Computed values

HSE06 ΔSCF on r²SCAN+rVV10 geometries predicts that an O atom (in a molecule with no bond to the surface; bonded to C; accepting 2 H bonds from O) of intact adsorbed tBuCOOH on hydroxylated (0001) surface of α-Al2O3 with a bridging OH density of 15.3 nm⁻² (adsorbed at a surface density of 0.73 × 10¹⁴ per cm²) has a core-level O 1s binding energy (from the vacuum level of the adsorbate-free surface, calibrated to one measured line) of 536.36 eV and a core-level O 1s binding-energy shift (relative to the substrate's own line) of 2.20 eV. PBEsol ΔSCF on r²SCAN+rVV10 geometries gives a surface O atom (bonded to 2 Hf, and to Si of the adsorbate; 0.1 Å above the adsorbate-free surface's top heavy atom) beside the adsorbed product of the step SiH(NMe2)3 → SiH(NMe2)2* + NMe2* on bare monoclinic HfO2(-111) (coverage 0.76 per nm²) (remark: its lab check passed, but had no case like this; the product may have lower forms) a core-level O 1s binding energy (from the vacuum level of the adsorbate-free surface, calibrated to one measured line) of 536.72 eV and a core-level O 1s binding-energy shift (relative to the substrate's own line) of 1.07 eV. r²SCAN ΔSCF on r²SCAN+rVV10 geometries gives an O atom (in C2H6ClO3Si; bonded to 2 O) of the adsorbed product of the step O-SiMe2Cl* + O3 → O-SiMeCl(OOOMe)* (earlier: SiMe2Cl2 binds at O-H and loses Cl as HCl) on OH-terminated α-cristobalite SiO2(101) bearing 4.9 single Si–OH groups per square nanometer (adsorbed at a surface density of 0.61 × 10¹⁴ per cm²) (remark: its lab check passed, but had no case like this; the product may have lower forms; less sure, as electrons probably drifted into a level that the hole pulls down) a core-level O 1s binding energy (from the vacuum level of the adsorbate-free surface, calibrated to one measured line) of 540.93 eV, a core-level O 1s binding-energy shift (relative to the substrate's own line) of 2.96 eV and a final-state (screening) part of the O 1s shift (relative to the substrate's own line) of -0.49 eV. r²SCAN ΔSCF on r²SCAN+rVV10 geometries gives a surface O atom (bonded to 3 Zr; 2.6 Å below the adsorbate-free surface's top heavy atom) beside reacted MoO2Cl2 (split into ClMoO2 (on O and Zr) and Cl (on Zr)) on bare (001) surface of monoclinic ZrO2 (adsorbed at a surface density of 0.93 × 10¹⁴ per cm²) (remark: its lab check passed, but had no case like this; the surface is metastable, as it has a lower form; other products may be lower) a core-level O 1s binding energy (from the vacuum level of the adsorbate-free surface, calibrated to one measured line) of 535.37 eV, a core-level O 1s binding-energy shift (relative to the substrate's own line) of -0.31 eV, an initial-state part of the O 1s shift (relative to the substrate's own line) of -0.28 eV and a final-state (screening) part of the O 1s shift (relative to the substrate's own line) of -0.03 eV. HSE06 ΔSCF on r²SCAN+rVV10 geometries predicts that a surface O atom (bonded to 3 Zn, and to In of the adsorbate; level with the adsorbate-free surface's top heavy atom) beside the adsorbed product of the step O-H* + InMe2(dmp) → O-InMe(dmp)* + CH4 (dmp = 3-dimethylaminopropyl) on hydroxyl-terminated wurtzite ZnO(0001) with bridging OH at a surface density of 5.6 nm⁻² (adsorbed at a surface density of 0.92 × 10¹⁴ per cm²) (remark: its lab check passed, but had no case like this; the slab has an unscreened polarization field; the slab's own field lowers the top's lines by roughly 0.2 eV against the substrate's; the product may have lower forms) has a core-level O 1s binding energy (from the vacuum level of the adsorbate-free surface, calibrated to one measured line) of 532.27 eV and a core-level O 1s binding-energy shift (relative to the substrate's own line) of -0.85 eV.